DFT results

A surface O atom (bonded to 3 Al, and to Ti of the adsorbate; 0.1 Å below the adsorbate-free surface's top heavy atom; O-Al 1.79 to 1.98 Å, O-adsorbate Ti 2.19 Å) beside intact adsorbed TiCl4 on bare α-Al2O3(0001) (coverage 0.73 per nm²) was studied in HSE06 ΔSCF on r2SCAN+rVV10 geometries (remark: its lab check passed, but had no case like this; partly dissociated, with a bond stretched by over 18%), where its O 1s binding energy (referenced to the vacuum level of the adsorbate-free surface, calibrated to one measured line) equals 536.02 eV and its oxygen 1s core-electron binding energy shift (ΔCEBE) from the same level in the substrate equals 0.79 eV.

surface-bound Al(CH<sub>3</sub>)<sub>3</sub> on aluminum-terminated θ-CuAl<sub>2</sub>(001) was studied in rev-vdW-DF2, where its shortest bond from adsorbate Al to surface Al equals 2.70 angstrom, its shortest interfacial C–Al bond, adsorbate C to surface Al equals 2.20 angstrom and its d<sub>max</sub>(Al-C) within the adsorbate equals 2.19 angstrom.

O in place of one Ti atom 4.0 Å below the Al-terminated Al3Ti(110) surface (O relaxes off the site) was studied in rev-vdW-DF2 (remark: this method missed its lab check on pure metals), where its reaction energy for substituting O for Ti, consuming H<sub>2</sub>O(g) and releasing H<sub>2</sub>(g) and Ti(s) equals 1.16 eV.

Within RPBE on rescaled r2SCAN geometries, a self-supporting film (orientation (100), thickness 1.23 nm) of cubic Ag (No. 225) (6 atomic layers thick, [001] transport direction, T = 300 K) (remark: not checked against measurements) is found to have a ballistic conductance per unit width for a Fermi level shift of -0.2 eV of 12.5 G₀/nm, a ballistic conductance per unit width for a Fermi level shift of -0.1 eV of 12.4 G₀/nm, a ballistic conductance per unit width for a Fermi level shift of +0.1 eV of 12.4 G₀/nm and a ballistic conductance per unit width for a Fermi level shift of +0.2 eV of 12.8 G₀/nm.

Within B3LYP-D4/C-PCM, the aqueous oxidation of the Ge-Ge bond of GeH(SiH3)2-GeH3 (a cluster model of SiGe) by peracetic acid (3 extra explicit waters, c(etchant) = 1 mol/L, oxidation in one step) (remark: this method missed its lab check; B3LYP-D4 and ωB97M-V disagree, so the saddle may be misplaced; ωB97M-V's barriers for Ge and SiGe are far above those from measured etch rates) is found to have a ΔG(lower → upper point) at T = 25 °C using the barrier-determining pair from ωB97M-V of 121.7 kJ mol⁻¹.

Within r2SCAN+rVV10, the band of the bend of OH bonded to Si (the highest in wavenumber of 3 such; one mode per cell) at the reacting site before the step Hf-O-H* + ZrCl4 → Hf-O-ZrCl3* + HCl (earlier: HfCl4 binds at O-H and loses Cl as HCl, then H2O replaces the grafted group's Cl with OH, releasing HCl (three times)) on OH-terminated α-cristobalite SiO<sub>2</sub>(101) with 4.9 single Si-OH groups per nm² (computational cell 1.6 nm² in area) (remark: not checked against measurements) is found to have a surface-normal component of the infrared intensity per cell of 44 km/mol.

Within ωB97M(2)//PBE0-D3(BJ), gaseous Mn(EtCp)2 (remark: a ground state's spin is unsure) is found to have an energy of the sextet relative to the doublet of 118.3 kJ/mol.

Within GGA-PBEsol, the Al interstitial in cubic diamond (C) (q = +2, 1 unpaired spin) (remark: from a small supercell, whose images affect the defect strongly) is found to have an on-site force constant of Al along the softest direction of 35.5 eV/Å², an on-site force constant of Al along the intermediate principal axis of 44.9 eV/Å² and a maximum principal value of the onsite force-constant tensor Φ<sub>ii</sub> of the aluminum atom of 68.9 eV/Å².

Within RPBE//rev-vdW-DF2, CH<sub>3</sub>N on Ru(0001) (remark: the same calculation in rev-vdW-DF2 missed its lab check) is found to have an energy of formation from CH<sub>4</sub>(g), NH<sub>3</sub>(g) and H<sub>2</sub>(g) of 0.70 eV.

A Hf atom (in BCl2H5HfN3; bonded to 3 N, and to 4 N of the surface) of the adsorbed product of the step Hf-N-H* + BCl3 → Hf-N-BCl2* + HCl (earlier: HfCl4 binds at N-H and loses Cl as HCl, then NH3 replaces the grafted group's Cl with NH2, releasing HCl (three times)) on NH<sub>2</sub>/NH-terminated β-Si<sub>3</sub>N<sub>4</sub>(0001) with 6.0 NH<sub>2</sub> nm⁻² and 6.0 NH nm⁻² (adsorbed at an areal density of 0.67/nm²) was studied in r2SCAN+rVV10 (remark: the product may have lower forms), where its d<sub>min</sub>(Hf–N) equals 2.02 angstrom, its longest Hf–N bond equals 2.35 angstrom, its minimum Hf–N bond distance to the substrate equals 2.16 angstrom, its d<sub>max</sub>(Hf–N_surf) equals 2.61 angstrom and its vertical offset Δz from the highest non-H atom of the pre-adsorption surface equals 0.6 angstrom.

Within r2SCAN with semicore states, a Zn atom (bonded to 4 O at 1.94 to 2.01 Å) in amorphous In-Ga-Zn oxide (In:Ga:Zn = 1:1:4) (defect-free, quenched sample 2) (remark: such values missed their lab check; a learned potential made the glass; the sign means little, as η is near 1) is found to have a C_Q (e²qQ/h) of ⁶⁷Zn of -15.5 MHz.

Within ωB97M-V/SMD//B3LYP-D4, the aqueous cleavage of the Si-O bond of Si(OH)2-O in the ring Si(OH)2O(Si(OH)2O)3 (a cluster model of SiO2) by HF (3 additional explicit H₂O, etchant at 1 mol L⁻¹, associative reaction path) (remark: this method missed its lab check; the change with temperature is unreliable) is found to have a largest free energy barrier at 80 °C measured from the reactants or any preceding minimum of 64.7 kJ mol⁻¹ and a log10 of the Eyring rate constant per bond (s⁻¹) at 80 °C and 1 M etchant of 3.3.

An O atom (bonded to 1 In, 1 Ga and 1 Zn; 2.59 Å from the defect) at an O vacancy holding one H (charge +1; as H on metal; the missing O was bonded to 2 Ga and 1 Zn; nearest metals Ga at 1.8 Å, Zn at 2.0 Å, Ga at 2.8 Å, In at 2.9 Å and In at 3.4 Å) in amorphous InGaZnO4 was studied in r²SCAN (remark: not checked against measurements; a learned potential made the glass; includes a lasting rearrangement of the glass; without the cell's charged background, about 0.2 eV higher per unit of positive charge; with the core hole its sign may differ), where its initial-state chemical shift of the O 1s binding energy from its mean in the defect-free film equals 0.17 eV and its O 1s binding energy shift in the initial-state approximation, relative to the same atom without the defect equals 0.06 eV.

Within ωB97M(2)//PBE0-D3(BJ), the gas-phase reaction SeEt2 + H2O → SeEt(OH) + C2H6 (remark: not checked against measurements) is found to have a 298 K reaction enthalpy of 57.8 kJ mol⁻¹.

Within PW6B95-D3(BJ)//ωB97X-D3(BJ), the reactant complex of the gas-phase ligand exchange CuCl + AlH(CH3)2 → CuH + Al(CH3)2Cl (singlet) (remark: not checked against measurements) is found to have a H<sub>rel</sub> (298 K, separated reactants as zero) of -151.3 kJ mol⁻¹.

Within transition-state theory with Eckart tunneling on ωB97M-V//ωB97X-D3(BJ), the gas-phase reaction HfCl4 + Si(NH2)3 → HfCl3 + SiCl(NH2)3 (second reactant: a molecular model of a K centre, which is a threefold Si with an unpaired electron; surface modeled: silicon nitride) (remark: not checked against measurements; in ωB97M-V at 300 °C it's limited by collisions, so only an upper bound; the pair has a much lower bound form, so the molecule may stay on the site instead; another of the model's groups binds in the highest saddle, which may lie too low; overstated, as the saddle lies below the reactants; the pair may be trapped as a complex; strong spin-orbit coupling is left out) is found to have a log₁₀[k<sub>∞</sub>(100 °C)/(cm³ molec⁻¹ s⁻¹)] of -9.6, a log₁₀[k<sub>∞</sub>(200 °C)/(cm³ molec⁻¹ s⁻¹)] of -9.5, a log₁₀[k<sub>∞</sub>(300 °C)/(cm³ molec⁻¹ s⁻¹)] of -9.7 and a log₁₀[k<sub>∞</sub>(400 °C)/(cm³ molec⁻¹ s⁻¹)] of -10.4.

amorphous In-Ga-Zn oxide (In:Ga:Zn = 1:2:1) was studied in HSE (remark: a learned potential made the glass), where its CBM projected onto In, as a share of the total equals 18 %, its CBM projected onto Ga, as a share of the total equals 19 %, its CBM projected onto Zn, as a share of the total equals 11 % and its CBM projected onto O, as a share of the total equals 52 %.

Within r2SCAN-D4//ωB97X-D3(BJ), the gas-phase dissociation SiCl3(O2CH) → SiCl3 + O2CH (remark: not checked against measurements) is found to have a dissociation energy at 0 K of 4.56 eV.

Within r2SCAN with semicore states, the 24 Zn atoms in amorphous In-Ga-Zn oxide (In:Ga:Zn = 1:3:2) (defect-free, quenched sample 1) (remark: such values missed their lab check; a learned potential made the glass) is found to have a mean absolute ⁶⁷Zn quadrupolar coupling constant C_Q over all sites of 22.1 MHz, a site-averaged magnitude of the ⁶⁷Zn NMR quadrupolar coupling C_Q (19 sites with 4 O in the first coordination shell) of 22.9 MHz and a site-averaged magnitude of the ⁶⁷Zn NMR quadrupolar coupling C_Q (5 sites with 5 O in the first coordination shell) of 19.0 MHz.

Within ωB97X-D3(BJ), the transition state of the gas-phase reaction Si(CH3)3(NHSi(CH3)3) + cyclo[OSiH2OSiH2OSiH2] → Si(CH3)3(NHSiH2OSiH2OSiH2OSi(CH3)3) (singlet path; second reactant: a molecular model of a siloxane ring of three Si; surface modeled: silica) is found to have a Si-N distance (breaking bond) of 2.00 angstrom, a Mayer bond order for the Si-N bond being cleaved of 0.63, a Si-O distance (breaking bond) of 2.35 angstrom, a Mayer bond order for the Si-O bond being cleaved of 0.23, a d(Si–O) of the forming bond of 1.85 angstrom and a MBO of the forming Si–O bond of 0.64.

Co substituting for Al in cubic AlP (defect conc. 1E20/cm3, q = -1, 3 unpaired e⁻, excl. free-carrier scattering) was studied in PBEsol (partly with r2SCAN force constants) + T-matrix and Boltzmann transport (remark: the same calculation in r2SCAN missed its lab check on dopants that give free carriers; the defect's scattering is probably a little low; leaves out scattering by the defect's spin or reorientation), where its phonon thermal conductivity at 300 K with mean free paths limited to 20 nm by boundary scattering equals 10.3 W m⁻¹ K⁻¹, its phonon thermal conductivity at 300 K with mean free paths limited to 100 nm by boundary scattering equals 21.9 W m⁻¹ K⁻¹ and its phonon thermal conductivity at 300 K with mean free paths limited to 1000 nm by boundary scattering equals 40.3 W m⁻¹ K⁻¹.

O replacing C in the Ti<sub>3</sub>AlC(001)/m-HfO<sub>2</sub>(001)/Ti<sub>3</sub>AlC(001) MIM stack (electrode site coordinated to 6 Ti, 2.1 Å in from interface 1, density per area 7.5×10¹³ cm⁻²) was studied in LAK (remark: one site in one model), where its charge state of the O atom by Bader charge partitioning equals -1.54 e.

the appearance of F⁺ from gaseous IrF<sub>3</sub>(NH<sub>2</sub>) under electron impact (co-products: IrF<sub>2</sub>(NH<sub>2</sub>) + 2 e⁻) was studied in PBE0-D3(BJ)//ωB97X-D3(BJ) (remark: not checked against measurements), where its thermochemical onset at 0 K equals 21.06 eV.

Within r²SCAN, As substituting for Ga in gallium nitride GaN (in the q = +2 charge state) is found to have an on-site force constant of As along the softest direction of 31.7 eV/Å², an on-site force constant of As along the intermediate principal axis of 32.8 eV/Å² and a maximum principal value of the onsite force-constant tensor Φ<sub>ii</sub> of the arsenic atom of 32.8 eV/Å².

wurtzite AlN with Mg on 16.7% of the cation sites and Hf on 16.7% of the cation sites (stress-free, one quasi-random Al32Mg8Hf8N48 cell, uniform polarization reversal through the layered hexagonal structure) was studied in r2SCAN+rVV10 (remark: not checked against measurements), where its energy barrier for polarization reversal equals 100.2 meV per formula unit, its energy offset of the reversed-polarization state from the starting state, without dopant migration equals -6.2 meV per formula unit and its ferroelectric polarization P<sub>s</sub> along c, half of the total reversal 2P_s equals 116.4 μC cm⁻².

Within B3LYP-D4/C-PCM with no outer waters, the [In(C<sub>3</sub>H<sub>4</sub>N<sub>2</sub>)(H<sub>2</sub>O)<sub>5</sub>]3+ cation in aqueous media (octahedral, singlet, ligand bound by 1 ring N, protonated at ring N; ligand, in any protonation state: imidazole) is found to have a distance from the most positive H to its bonded O atom of 0.974 angstrom, a zero-point energy (ZPE) of 517.3 kJ mol⁻¹ and a coordination number of the In center of 6.

The complex formed by N substituting for O and F substituting for O in monoclinic hafnium zirconium oxide HfZrO<sub>4</sub> (No. 7) (ordered phase of the alloy, minimum-energy defect configuration at each q) was studied in HSE (remark: the supercell may bias an open shell's anisotropy; not checked against measurements), where its formation energy shift per percent of tensile biaxial (001) strain, q = -1, at E<sub>F</sub> = E<sub>V</sub> equals -44 meV/% and its first derivative of the defect formation energy with respect to tensile strain, [100] uniaxial stress, q = -1, Fermi level pinned at the top of the valence band equals 29 meV/%.

The jump of one matrix silicon atom into an adjacent vacant silicon site in tetragonal tungsten silicide WSi<sub>2</sub> (No. 139) (migration path of 2.63 Å, initial-to-final site vector (-0.5, -0.5, -0.17) in crystal coordinates) was studied in LAK + a wind-force scattering model (remark: the same calculation in r2SCAN missed its lab check; the scattering model may not suit this case; the calculated sign isn't robust; its sign is often wrong in transition metals), where its electron-wind parameter K = ρZ_wind for I ∥ jump vector, counted negative when the wind drives the atom along the electron flow equals -6 μΩ·cm.

Within HSE06 on r2SCAN+rVV10 geometries, antipolar orthorhombic (Pbca) ZrO2 with Si on 12.5% of the cation sites, with the dopants filling adjacent cation planes in turn, normal to the polar phase's c axis (stress-free, Zr28Si4O64 cell) (remark: not checked against measurements; the monoclinic phase is strongly distorted) is found to have an energy relative to the monoclinic phase of 95.6 meV per formula unit.

an isolated neutral Na–Sc atom pair (lowest state found, E(AB) − E(A) − E(B)) was studied in scalar-relativistic Hartree-Fock (remark: not checked against measurements), where its interaction energy at a separation of 0.9 Å equals 89.68 eV, its interaction energy at a separation of 1 Å equals 63.50 eV, its interaction energy at a separation of 1.1 Å equals 44.46 eV, its interaction energy at a separation of 1.2 Å equals 30.88 eV, its interaction energy at a separation of 1.3 Å equals 21.56 eV and its interaction energy at a separation of 1.4 Å equals 15.22 eV.

Within PBE0-D3(BJ)//ωB97X-D3(BJ), the gas-phase dissociative electron attachment e⁻ + SnH2(OMe2) → SnH(OMe2) + H⁻ (remark: not checked against measurements) is found to have a thermochemical onset at 0 K of 2.06 eV.

Within ωB97M-V//ωB97X-D3(BJ), the reaction MoBr(CO)4(g) + e⁻ → Mo(CO)4(g) + Br⁻(g) (remark: not checked against measurements) is found to have a thermochemical onset at 0 K of -0.59 eV.